First-principles data

Crystal, Symmetry, Functional, Heat of formation [eV per atom]
Ba2CuTeO6, C2/m, "HSE06, corrected for spin-orbit coupling", -1.85